{"formula": "BiSbTe₃", "sg": "Immm, No. 71", "xc": "DFT-LDA", "remark": "doubtful: it includes the strain energy of another functional's geometry", "formation energy [eV per atom]": -0.01}
{"formula": "NaAgSe", "sg": "I4/mmm, No. 139", "xc": "MACE-MPA-0 (machine-learned potential)", "formation energy [eV per atom]": -0.60}
{"formula": "In5PAs4", "sg": "I-4m2", "xc": "DFT (PBE)", "formation energy [eV per atom]": -0.23}
{"formula": "GaAlBSb3", "sg": "P3m1", "xc": "PET-MAD-S 1.6 (machine-learned potential)", "formation energy [eV per atom]": 0.10}
{"formula": "Na₂ZnCr₂O₆", "sg": "Fdd2, No. 43", "xc": "PBE+U", "formation energy [eV per atom]": -1.94}
{"formula": "NaInF4", "sg": "R-3m", "xc": "PBEsol+D3(BJ)", "formation energy [eV per atom]": -2.62}
{"formula": "Ge₂ZrHfO₆", "sg": "P4/mmm, No. 123", "xc": "DFT (PBEsol)", "formation energy [eV per atom]": -2.18}
{"formula": "alpha-CsSnI₃", "xc": "WC", "formation energy [eV per atom]": -1.22}
{"formula": "Ni₂AuSn", "sg": "F4̄3m, No. 216", "xc": "MACE-MPA-0 (machine-learned potential)", "formation energy [eV per atom]": 0.04}
{"formula": "Nb3Zr2N5", "sg": "R-3m", "xc": "PET-OMat-S (machine-learned potential)", "formation energy [eV per atom]": -1.29}
{"formula": "rock-salt BaS", "sg": "Fm3̄m, No. 225", "xc": "PET-MAD-S 1.6+D3(BJ) (machine-learned potential)", "formation energy [eV per atom]": -2.55, "expt.": "formation enthalpy = -440 kJ/mol (NaCl type (B1), 298 K)"}
{"formula": "GeSiO4", "sg": "P63mc", "xc": "MS2", "remark": "doubtful: it includes the strain energy of another functional's geometry", "formation energy [eV per atom]": -2.19}
{"formula": "Ru₂CoPtAl₄", "sg": "Cmmm, No. 65", "xc": "r2SCAN+rVV10", "remark": "doubtful: it includes the strain energy of another functional's geometry", "formation energy [eV per atom]": -0.81}
{"formula": "Fe₂CoNi", "sg": "I4̄m2, No. 119", "xc": "DFT (PBEsol)", "formation energy [eV per atom]": 0.02}
{"formula": "SbBN₂", "sg": "R3, No. 146", "xc": "DFT-LDA", "remark": "doubtful: it includes the strain energy of another functional's geometry", "formation energy [eV per atom]": -0.51}
{"formula": "Ti₄V₄CN₇", "sg": "Amm2, No. 38", "xc": "DFT (PBEsol)", "formation energy [eV per atom]": -1.40}
{"formula": "BaAl2HfO6", "sg": "I-42m", "xc": "WC", "remark": "doubtful: it includes the strain energy of another functional's geometry", "formation energy [eV per atom]": -3.09}
{"formula": "SnCO₄", "sg": "C2/m, No. 12", "xc": "DFT (PBE)", "remark": "doubtful: it includes the strain energy of another functional's geometry", "formation energy [eV per atom]": -1.04}
{"formula": "HfTaAlC", "sg": "P3̄m1, No. 164", "xc": "PET-MAD-S 1.6 (machine-learned potential)", "formation energy [eV per atom]": -0.69}
{"formula": "ordered W₀.₈Mo₀.₂", "sg": "R3̄m, No. 166", "xc": "rev-vdW-DF2", "formation energy [eV per atom]": 0.00}
{"formula": "TiTaRu₂", "sg": "P4/mmm, No. 123", "xc": "DFT (r2SCAN)", "formation energy [eV per atom]": -0.61}
{"formula": "HfZr₂N₃", "sg": "P2/m, No. 10", "xc": "SevenNet-0 (machine-learned potential)", "formation energy [eV per atom]": -1.74}
{"formula": "CsFeZrF₇", "sg": "Cmcm, No. 63", "xc": "PBE+U", "formation energy [eV per atom]": -3.49}
{"formula": "MnNiInSn", "sg": "F4̄3m, No. 216", "xc": "AM05", "formation energy [eV per atom]": 0.34}
{"formula": "Pb₄Ta₂O₉", "sg": "P3̄m1, No. 164", "xc": "DFT (PBE)", "formation energy [eV per atom]": -1.89}
{"formula": "ordered Hf₀.₆Ti₀.₄N", "sg": "R3̄m, No. 166", "xc": "SevenNet-0 (machine-learned potential)", "formation energy [eV per atom]": -1.78}
{"formula": "BaPbO₂", "sg": "Pma2, No. 28", "xc": "DFT (r2SCAN)", "remark": "doubtful: it includes the strain energy of another functional's geometry", "formation energy [eV per atom]": -2.09}
{"formula": "NbSi₆C₇", "sg": "R3m, No. 160", "xc": "SevenNet-0 (machine-learned potential)", "formation energy [eV per atom]": -0.22}
{"formula": "Sr2SnHfO6", "sg": "Fm-3m", "xc": "DFT (PBE)", "formation energy [eV per atom]": -2.80}
{"formula": "MgBe₄Au₃", "sg": "R3, No. 146", "xc": "SCAN", "remark": "doubtful: it includes the strain energy of another functional's geometry", "formation energy [eV per atom]": -0.31}
{"formula": "AgGaOSe", "sg": "Pmm2, No. 25", "xc": "DFT-LDA", "remark": "doubtful: it includes the strain energy of another functional's geometry", "formation energy [eV per atom]": -0.40}
{"formula": "CaInCo₂Al₈", "sg": "Cmmm, No. 65", "xc": "WC", "remark": "doubtful: it includes the strain energy of another functional's geometry", "formation energy [eV per atom]": -0.30}